Within G0W0@ωB97X-D3(BJ)//ωB97X-D3(BJ), gaseous CBrI3 (name: bromotriiodomethane) is found to have a binding energy of occupied level 1 (counted from the highest, with levels of like energy grouped) of 9.3 eV, a binding energy of occupied level 2 (counted from the highest, with levels of like energy grouped) of 9.6 eV, a binding energy of occupied level 3 (counted from the highest, with levels of like energy grouped) of 10.3 eV, a binding energy of occupied level 4 (counted from the highest, with levels of like energy grouped) of 10.4 eV, a binding energy of occupied level 5 (counted from the highest, with levels of like energy grouped) of 11.3 eV and a binding energy of occupied level 6 (counted from the highest, with levels of like energy grouped) of 14.0 eV.

Within rev-vdW-DF2, substitutional Sn at the Si site 1.6 Å below the Ni/Si-terminated NiSi(010) surface (b < a < c setting) (remark: metastable, as a structure with a displaced host atom lies lower) is found to have a height of Sn above the clean surface's top atoms of -1.47 Å, a displacement of Sn from the lattice site of 0.21 Å, a distance from Sn to the nearest Ni of 2.46 Å, a distance from Sn to the nearest Si of 2.78 Å, a Bader charge of Sn of 0.56 e and a largest displacement of a host atom of 0.38 Å.

Within r²SCAN, Cl substituted at Al sites of the Al₃Sc(111)/wurtzite AlN(0001̄) coincidence interface, N-terminated on the AlN side (solute coverage 1 atom per 1.16 nm², 4:13 coincidence cell, 13.9° rotation, AlN strained 3.2% and 3.2%) (remark: not checked against measurements; an idealized interface, with no sites tried inside the AlN; the solute relaxes over 1 Å off that site) is found to have a segregation energy from a substitutional site in bulk Al3Sc (negative if bound) (most stable site) of -2.43 eV.

Au_Zr in m-zirconium dioxide (charge 0, spin 1/2, about C1 symmetry, nucleus: Au with 4 O at 1.94 to 2.01 Å, part of the defect, 3.03 Å from the atom with the most spin) was studied in HSE (remark: transition-metal guests' couplings missed their lab check; this charge is never the stable one), where its isotropic ¹⁹⁷Au hyperfine coupling a equals 1.09 MHz and its axial ¹⁹⁷Au hyperfine coupling b (A∥ = a + 2b) equals 0.45 MHz.

one Ca atom on free-standing monolayer 1H-MoSe2 with two neighbouring empty Se columns (at the transition state for passing through) was studied in r²SCAN+rVV10, where its distance from the sheet's mid-plane equals 1.96 Å, its Bader charge of Ca equals 1.47 e, its Hirshfeld moment of Ca equals 0.11 μB, its net spin moment equals 2 μB, its shortest Ca-Se distance equals 2.83 Å and its shortest Ca-Mo distance equals 3.09 Å.

An O atom (bonded to 3 In; 2.53 Å from the defect) at an O vacancy (charge +2; the missing O was bonded to 4 In; nearest metals In at 2.5 Å, In at 2.5 Å, In at 2.5 Å, In at 2.7 Å and In at 3.5 Å) in amorphous form of In₂O₃ was studied in LAK on r²SCAN geometries (remark: such values missed their lab check; a learned potential made the glass), where its quadrupole coupling C_Q of ¹⁷O equals 4.57 MHz.

Within r²SCAN, the Zn_Cu substitutional defect at the Σ5(310)[001] STGB in fcc Cu (GB area per Zn atom 0.20 nm², pulled perpendicular to the GB at 0 K with Poisson contraction suppressed, GBs spaced 12 Å apart in a 40-site bicrystal of minimum transverse size 3.6 Å) is found to have a mean lateral stress (at the highest normal stress, tension positive) of 11.2 GPa and a shear stress on the boundary plane (at the highest normal stress) of 0.3 GPa.

Within HSE06 on r²SCAN geometries, diamond:Ge (Fd-3m host, 1.56% Ge occupancy of the C sites, 2.8×10²¹ dopants per cm³) (periodically doped with neutral impurities, r2SCAN cell parameters from before doping, excluding SOC) (remark: not checked against measurements) is found to have a shift of the valence band edge on doping (aligned at the host's cores) of 0.208 eV, a spectral weight kept by the valence band edge of 89 %, a share of the valence band edge on Ge of 5.9 %, a shift of the conduction band edge on doping (aligned at the host's cores) of -0.028 eV, a spectral weight kept by the conduction band edge of 96 % and a share of the conduction band edge on Ge of 3.8 %.

A Ga atom (neighbours O at 1.80, 1.80, 1.84 and 1.88 Å; nearest metal Ga at 2.92 Å; 2.58 Å from the defect) at interstitial H (charge +1; as a hydroxyl; nearest metals In at 2.5 Å, Ga at 2.6 Å, Zn at 2.6 Å, In at 2.6 Å and In at 2.7 Å) in non-crystalline In–Ga–Zn oxide with [In]:[Ga]:[Zn] = 3:1:1 was studied in HSE06 on r²SCAN geometries (remark: such values missed their lab check; a learned potential made the glass), where its quadrupole coupling C_Q of ⁷¹Ga equals -27.8 MHz and its field-gradient asymmetry η equals 0.65.

polar orthorhombic HfO₂ (space group 29) with cation-site Er at 6.25% and compensating O vacancies on 1.56% of the O sublattice ((001) film, -2% biaxial strain, Hf₃₀Er₂O₆₃ SQS cell, homogeneous polarization switching via Pbcm with O crossing the cation planes) was studied in r²SCAN (remark: the same calculation in r2SCAN+rVV10 missed its lab check; real films switch at far lower fields), where its intrinsic coercive field from the path's steepest slope (forward) equals 21.7 MV/cm and its intrinsic coercive field from the path's steepest slope (backward) equals 21.8 MV/cm.

Within LAK on r²SCAN geometries, an O atom (bonded to 3 Ga; 2.71 Å from the defect) at an O vacancy holding two H (charge 0; as two H on metals; the missing O was bonded to 2 Ga and 1 Zn; nearest metals Ga at 1.7 Å, Ga at 1.9 Å, Zn at 2.0 Å, Zn at 3.0 Å and Ga at 3.1 Å) in amorphous Ga-Zn oxide (Ga:Zn = 2:1) (remark: such values missed their lab check; a learned potential made the glass) is found to have a quadrupole coupling C_Q of ¹⁷O of 4.91 MHz.

Within r²SCAN+rVV10, the reaction O-H* + SiH3Me → O-SiH2Me* + H2 (first ligand exchange) on SiO₂(101) (α-cristobalite, 4.9 single silanols/nm²) (lateral cell size 1.63 nm²) (remark: this method missed its lab check on barriers) is found to have an activation barrier (from the adsorbed state) of 1.61 eV, a transition-state energy (relative to the separated reactants) of 1.29 eV, a reverse barrier (from the adsorbed products) of 2.29 eV and an overall barrier (largest rise from any state to a later one, desorption included) of 1.61 eV.

Within LAK on r²SCAN geometries, an O atom (bonded to 2 In and 1 Ga; 3.29 Å from the defect) at an O vacancy (charge 0; the missing O was bonded to 3 In; nearest metals In at 1.7 Å, In at 2.0 Å, In at 2.2 Å, In at 3.2 Å and In at 3.3 Å) in amorphous In-Ga-O with In:Ga = 2:1 (remark: such values missed their lab check; a learned potential made the glass) is found to have a quadrupole coupling C_Q of ¹⁷O of 4.87 MHz.

Within RPBE on r²SCAN geometries, gallium hopping between interstitial positions in Ta₄N₃ (space group I4/mmm, No. 139) (NaCl-derived structure with ordered structural vacancies) (remark: not checked against measurements; a lower path may be missing) is found to have a migration barrier (within the (001) plane) of 4.23 eV, a upper bound on the migration barrier (in all three dimensions) of 4.62 eV and a solution energy at the highest saddle (against bulk Ga) of 8.78 eV.

Ge_S in ordered ZnSe₀.₂₅S₀.₇₅ (space group P4̄3m, No. 215) (chemically ordered alloy) was studied in HSE (remark: the host's gap may be too narrow), where its transition level above valence band (+4/+1) equals 0.57 eV, its transition level below conduction band (+4/+1) equals 2.47 eV, its transition level above valence band (+1/0) equals 0.89 eV, its transition level below conduction band (+1/0) equals 2.14 eV, its transition level above valence band (0/-1) equals 1.88 eV and its transition level below conduction band (0/-1) equals 1.16 eV.

Within r²SCAN, Mn on Al's site in luzonite Ga3AlAs4 (space group P-43m) (an ordered alloy) is found to have a distance from the Mn atom to its nearest neighbour, As (charge 0) of 2.46 Å, a displacement of the Mn atom from the lattice site (charge 0) of 0.01 Å, a distance from the Mn atom to its nearest neighbour, As (charge -1) of 2.49 Å and a displacement of the Mn atom from the lattice site (charge -1) of 0.00 Å.

Within r²SCAN with semicore states, an O atom (bonded to 2 Ga and 1 Zn at 1.83 to 1.93 Å) (the lower in coupling of 2 such) in amorphous Ga-Zn-O with Ga:Zn = 1:2 (non-defective cell, melt-quench realization 3) (remark: such values missed their lab check; a learned potential made the glass) is found to have a quadrupole coupling C_Q of ¹⁷O of 4.71 MHz.

Within r²SCAN+rVV10, a freestanding (100)-oriented Hf₀.₅Zr₀.₅O₂ thin film 6 cation layers thick, cut from the ferroelectric orthorhombic Pca2_1 phase (c the polar axis, planes alternately Hf and Zr, 1×2 in-plane supercell, bare, 1 Hf replaced by Mg and 1 missing O per 51 Å² cell, dopants in the middle layers) (remark: not checked against measurements; the doped film is only metastable; includes a rearrangement of a face; its sign can depend on which middle layer the dopants took) is found to have a change on doping in the vacuum-level step (face with the higher vacuum level before doping minus face with the lower vacuum level before doping) of -0.26 eV.

a Si vacancy near the HfSiO₄/Si(001) interface (1.8 Å into the silicon beneath its HfSiO₄-covered top (001) surface (interface 1), position bonded to 4 Si) was studied in TASK (remark: one site in one model; one charge is only metastable; a nearby site is lower; a lower state of another sort isn't counted; the defect moves or rebonds away from this site; the same calculation in HSE06 missed its lab check), where its transition level above valence band of Si (+2/+1) equals -0.21 eV.

Within r²SCAN, Ge_Zn in zinc telluride (ZnTe) (space group F4̄3m, No. 216) (most stable geometry for each charge state) (remark: not checked against measurements) is found to have an isotropic principal value of the elastic dipole (positive if it expands the crystal) (charge 0) of 5.5 eV.

Within PBEsol ΔSCF on HSE06 geometries, an O atom (bonded to 3 Al at 1.75 to 1.85 Å; 3.1 Å from the defect's centre; 1.9 Å into the amorphous Al2O3 from the interface) at an As dangling bond (backed by two Ga and one As) (charge -1; 0.7 Å into the GaAs from the interface) in a stack of Al₂O₃ on GaAs(001) (As-term.) (remark: atoms' shifts narrowly missed their lab check; one small model of the interface) is found to have a core-level O 1s binding-energy shift (relative to the mean line inside the amorphous Al2O3 without the defect) of 0.06 eV, an initial-state part of the O 1s shift (relative to the mean line inside the amorphous Al2O3 without the defect) of 0.40 eV and a final-state (screening) part of the O 1s shift (relative to the mean line inside the amorphous Al2O3 without the defect) of -0.34 eV.

The etch step CF3I(g) → CF2 (on 1 Al) + F (on 1 Al) + I (on 1 Al), where the CF2 is held only through its F, with no bond from its C to the surface (CF3I breaking its C-I bond) on clean AlN(101̄0) (0.93 nm² slab model) was studied in RPBE//r²SCAN+rVV10 (remark: not checked against measurements), where its adsorption energy before reaction (negative if bound) equals -0.49 eV.

Ag_Ta in Ta₅N₆ (space group P6₃/mcm, No. 193) (lowest-energy inequivalent site) was studied in PBEsol on r²SCAN geometries (remark: not checked against measurements), where its solution energy (against bulk Ag and bulk Ta) equals 4.12 eV.

Within DD-r²SCAN, Pd on Ga's site in zinc-blende GaP (space group F-43m) (in its lowest form at each charge) (remark: the spin is unsure; not checked against measurements) is found to have a transition level above valence band (0/-1) of 0.88 eV, a pressure coefficient of the transition level's height above the valence band (0/-1) of -3 meV/GPa and a pressure coefficient of the transition level's depth below the conduction band (0/-1) of -14 meV/GPa.

The ligand transfer F* + AlCl2(CH3) → Cl* + AlFCl(CH3), which hands Cl to a top Mg atom (originally bonded to 5 F) on (110) MgF₂ (A = 1.58 nm² per surface cell) was studied in r²SCAN+rVV10 (remark: not checked against measurements), where its energy of the most strongly bound state found (relative to the separated reactants) equals -2.48 eV.

Moᵢ in ordered In₀.₂₅Al₀.₇₅P (space group P4̄3m, No. 215) (ordered alloy, at the chemical-potential limit that minimizes the defect formation energy, μ_Mo = -0.66 eV referenced to the element) was studied in r²SCAN with HSE06 band edges (remark: a lower state may be missing; an unsure finite-size correction; not checked against measurements), where its formation energy with Fermi level at valence band top (charge +3) equals 1.77 eV.

Within LAK on r²SCAN geometries, an O atom (bonded to 1 Ga and 2 Zn; 3.12 Å from the defect) (the lower in coupling of 2 such) at interstitial H (charge -1; as H on metal; nearest metals Zn at 1.7 Å, Zn at 1.7 Å, Zn at 3.1 Å, Zn at 3.1 Å and Zn at 3.3 Å) in non-crystalline In–Ga–Zn oxide with [In]:[Ga]:[Zn] = 1:3:6 (remark: such values missed their lab check; a learned potential made the glass; usually not the lowest form at this charge) is found to have a quadrupole coupling C_Q of ¹⁷O of 3.56 MHz.

Within r²SCAN+rVV10 on rev-vdW-DF2 geometries, an ordered monolayer of the amine C4H11N (R-NH2 → RNH2*, R = butyl) on clean RuO₂(110) (coverage 3.4 molecules nm⁻², 2 per surface cell) (remark: not checked against measurements; r2SCAN+rVV10's magnetism here may be an artefact) is found to have a work function of the uncoated surface of 5.61 eV.

Within HSE, interstitial Na near the a-HfO₂/a-In₃GaZn₂O₈ interface (0.5 Å into the amorphous In3GaZn2O8 from interface 2, bonded to 5 O + 1 Zn at charge +1) (remark: one site in one model; shallow levels aren't counted; includes a wider rearrangement of the stack) is found to have a stable charge across the gap of amorphous In3GaZn2O8 of 1 e.

Feᵢ in iridium oxide (IrO₂) (space group P4₂/mnm, No. 136) was studied in RPBE on r²SCAN geometries (remark: not checked against measurements), where its solution energy (against bulk Fe) equals 2.19 eV.

the ligand-exchange equilibrium [Sn(C₂H₈NO)(OH)(H₂O)₃]²⁺ + C₂H₇NO ⇌ [Sn(C₂H₈NO)₂(OH)₂]²⁺ + 2 H₂O in water (ligand, in any protonation state: ethanolamine) was studied in ωB97M-V/C-PCM//B3LYP-D4 with no outer waters (remark: the same calculation in ωB97M-V/SMD missed its lab check), where its log10 of the binding constant at 25 °C equals 8.4.

Within ωB97X-D3(BJ), the gas-phase ligand exchange Cu(acac)2 + AlI3 → Cu(acac)I + Al(acac)I2 (acac: acetylacetonate) is found to have a Cu-O distance (reacting bond in the first reactant) of 1.92 Å, a Cu-O Mayer bond order (reacting bond in the first reactant) of 1.16, a Hirshfeld charge on the Cu in the first reactant of 0.65 e, a Al-I distance (reacting bond in the second reactant) of 2.43 Å, a Al-I Mayer bond order (reacting bond in the second reactant) of 1.29 and a Hirshfeld charge on the Al in the second reactant of 0.35 e.